Simulation summary

Task: estimate the r2SCAN result for Ag1 Cd2 O8 P2 (No. 2).
Answer: Ag-site V<sub>zz</sub> -1.60 ×10²¹ V/m², asymmetry parameter of the electric field gradient at Ag 0.92, Cd-site V<sub>zz</sub> 5.78 ×10²¹ V/m², asymmetry parameter of the electric field gradient at Cd 0.95, P-site V<sub>zz</sub> -1.64 ×10²¹ V/m² and asymmetry parameter of the electric field gradient at P 0.47

Task: estimate the r2SCAN+rVV10 result for Ca1 P6 Sr8 (No. 148).
Answer: Ca-site V<sub>zz</sub> 1.55 ×10²¹ V/m², asymmetry parameter of the electric field gradient at Ca 0.00, absolute value of eQV_zz/h at the calcium nucleus 1.53 MHz, highest Ca NQR frequency 0.327 MHz, P-site V<sub>zz</sub> 0.85 ×10²¹ V/m² and asymmetry parameter of the electric field gradient at P 0.13

Q: What does r2SCAN+rVV10 give for Au1 Cs1 Gd1 Te3 (No. 63)?
A: The Cs-site V<sub>zz</sub> is 4.91 ×10²¹ V/m², the asymmetry parameter of the electric field gradient at Cs is 0.46, the absolute value of eQV_zz/h at the cesium nucleus is 0.407 MHz, the highest Cs NQR frequency is 0.085 MHz, the Gd-site V<sub>zz</sub> is -6.14 ×10²¹ V/m² and the asymmetry parameter of the electric field gradient at Gd is 0.69.

Task: estimate the r2SCAN result for Co1 Cu2 Zr3 (No. 65).
Answer: Co-site V<sub>zz</sub> -0.87 ×10²¹ V/m², asymmetry parameter of the electric field gradient at Co 0.84, absolute value of eQV_zz/h at the cobalt nucleus 8.85 MHz, highest Co NQR frequency 1.75 MHz, Cu-site V<sub>zz</sub> 0.15 ×10²¹ V/m² and asymmetry parameter of the electric field gradient at Cu 0.62

Q: What does r2SCAN give for CaYAgS3 (Cmcm)?
A: The Y-site V<sub>zz</sub> is 5.15 ×10²¹ V/m² and the asymmetry parameter of the electric field gradient at Y is 0.15.

Task: estimate the r2SCAN result for SrIr2SnSb (P4/nmm).
Answer: Sb-site V<sub>zz</sub> -8.74 ×10²¹ V/m², asymmetry parameter of the electric field gradient at Sb 0.00, absolute value of eQV_zz/h at the antimony nucleus 115 MHz and highest Sb NQR frequency 34.4 MHz

Task: estimate the r2SCAN result for Cu1 Pd4 Se8 (No. 166).
Answer: Cu-site V<sub>zz</sub> 0.43 ×10²¹ V/m², asymmetry parameter of the electric field gradient at Cu 0.00, absolute value of eQV_zz/h at the copper nucleus 2.31 MHz and highest Cu NQR frequency 1.15 MHz

Task: estimate the r2SCAN result for Gd1 Re4 Si2 (No. 58).
Answer: Gd-site V<sub>zz</sub> -4.87 ×10²¹ V/m², asymmetry parameter of the electric field gradient at Gd 0.95, absolute value of eQV_zz/h at the gadolinium nucleus 150 MHz, highest Gd NQR frequency 85.4 MHz, Si-site V<sub>zz</sub> 2.20 ×10²¹ V/m² and asymmetry parameter of the electric field gradient at Si 0.54

Task: estimate the r2SCAN result for Ag1 Ba1 Pd1 Sn2 (No. 129).
Answer: Ba-site V<sub>zz</sub> 3.75 ×10²¹ V/m², asymmetry parameter of the electric field gradient at Ba 0.00, absolute value of eQV_zz/h at the barium nucleus 21.4 MHz, highest Ba NQR frequency 10.7 MHz, Pd-site V<sub>zz</sub> -1.01 ×10²¹ V/m² and asymmetry parameter of the electric field gradient at Pd 0.00

Q: What does r2SCAN+rVV10 give for Bi1 K1 S3 Sn1 (No. 11)?
A: The K-site V<sub>zz</sub> is -1.36 ×10²¹ V/m², the asymmetry parameter of the electric field gradient at K is 0.43, the absolute value of eQV_zz/h at the potassium nucleus is 1.99 MHz, the highest K NQR frequency is 1.03 MHz, the Bi-site V<sub>zz</sub> is 3.57 ×10²¹ V/m² and the asymmetry parameter of the electric field gradient at Bi is 0.25.

Task: estimate the r2SCAN result for Cr3 Mn2 N1 (No. 76).
Answer: N-site V<sub>zz</sub> 0.40 ×10²¹ V/m², asymmetry parameter of the electric field gradient at N 0.31, absolute value of eQV_zz/h at the nitrogen nucleus 0.200 MHz and highest N NQR frequency 0.165 MHz

Task: estimate the r2SCAN+rVV10 result for Mg2 Np1 Rb3 Se6 (No. 12).
Answer: Mg-site V<sub>zz</sub> 0.096 ×10²¹ V/m², asymmetry parameter of the electric field gradient at Mg 0.49, absolute value of eQV_zz/h at the magnesium nucleus 0.464 MHz and highest Mg NQR frequency 0.133 MHz